First-principles data

formula & symmetry & functional & remark & result \\
\hline
Li2Ba2US5 & C2/m & r2SCAN shifted to the HSE06 gap & - & calculated optical absorption onset relative to Eg 0.15 eV; threshold energy for direct absorption of 10 per micrometer 2.95 eV; α_dir(589 nm) 0.00 per μm; maximum theoretical PV efficiency for a 0.5-micrometer-thick absorber (direct absorption only) 13.0 % \\
Ba₅Sb₄ & No. 64 & r2SCAN+rVV10 shifted to the HSE06 gap & - & calculated optical absorption onset relative to Eg 0.47 eV; threshold energy for direct absorption of 10 per micrometer 1.70 eV; α_dir(589 nm) 19 per μm; maximum theoretical PV efficiency for a 0.5-micrometer-thick absorber (direct absorption only) 16.5 % \\
SrCuScTe3 & Cmcm & r2SCAN+rVV10 shifted to the HSE06 gap & - & calculated optical absorption onset relative to Eg 0.34 eV; threshold energy for direct absorption of 10 per micrometer 2.13 eV; α_dir(589 nm) 8.9 per μm; maximum theoretical PV efficiency for a 0.5-micrometer-thick absorber (direct absorption only) 19.7 % \\
platinum tetraiodide (PtI₄) & No. 61 & r2SCAN+rVV10 shifted to the HSE06 gap & - & calculated optical absorption onset relative to Eg 0.12 eV; threshold energy for direct absorption of 10 per micrometer 1.67 eV; α_dir(589 nm) 52 per μm; maximum theoretical PV efficiency for a 0.5-micrometer-thick absorber (direct absorption only) 29.7 % \\
NiRhF₆ & No. 148 & r2SCAN+U shifted to the HSE06 gap & - & calculated optical absorption onset relative to Eg 0.09 eV; threshold energy for direct absorption of 10 per micrometer 2.28 eV; α_dir(589 nm) 0.00 per μm; maximum theoretical PV efficiency for a 0.5-micrometer-thick absorber (direct absorption only) 9.8 % \\
Sr₂SnIrO₆ & No. 14 & r2SCAN shifted to the HSE06 gap & - & calculated optical absorption onset relative to Eg 0.09 eV; threshold energy for direct absorption of 10 per micrometer 1.67 eV; maximum theoretical PV efficiency for a 0.5-micrometer-thick absorber (direct absorption only) 24.2 % \\
Pb₄CdTe₅ & No. 139 & r2SCAN+rVV10 shifted to the HSE06 gap & - & calculated optical absorption onset relative to Eg 0.75 eV; threshold energy for direct absorption of 10 per micrometer 1.70 eV; α_dir(589 nm) 83 per μm; maximum theoretical PV efficiency for a 0.5-micrometer-thick absorber (direct absorption only) 10.8 % \\
Rb4LaNd3Se8 & R-3m & r2SCAN+rVV10 shifted to the HSE06 gap & 4f levels left out & calculated optical absorption onset relative to Eg 0.44 eV; threshold energy for direct absorption of 10 per micrometer 3.33 eV; α_dir(589 nm) 0.00 per μm; maximum theoretical PV efficiency for a 0.5-micrometer-thick absorber (direct absorption only) 2.8 % \\
bismuthinite (bismuth(III) sulfide) & - & r2SCAN shifted to the HSE06 gap with spin–orbit coupling & - & calculated optical absorption onset relative to Eg 0.06 eV; threshold energy for direct absorption of 10 per micrometer 1.95 eV; α_dir(589 nm) 16 per μm; maximum theoretical PV efficiency for a 0.5-micrometer-thick absorber (direct absorption only) 29.7 % \\
BaCeCuSe₃ & No. 63 & r2SCAN+rVV10 shifted to the HSE06 gap & - & calculated optical absorption onset relative to Eg 0.87 eV; threshold energy for direct absorption of 10 per micrometer 4.13 eV; α_dir(589 nm) 0.00 per μm; maximum theoretical PV efficiency for a 0.5-micrometer-thick absorber (direct absorption only) 4.7 % \\
KNa₂MnS₄ & No. 121 & r2SCAN+rVV10 shifted to the HSE06 gap & - & calculated optical absorption onset relative to Eg 0.22 eV; threshold energy for direct absorption of 10 per micrometer 2.16 eV; α_dir(589 nm) 6.1 per μm; maximum theoretical PV efficiency for a 0.5-micrometer-thick absorber (direct absorption only) 20.7 % \\
ordered Hg₀.₅Cd₀.₅I & No. 160 & r2SCAN+rVV10 shifted to the HSE06 gap & - & calculated optical absorption onset relative to Eg 0.17 eV; threshold energy for direct absorption of 10 per micrometer 3.10 eV; α_dir(589 nm) 0.00 per μm; maximum theoretical PV efficiency for a 0.5-micrometer-thick absorber (direct absorption only) 8.9 % \\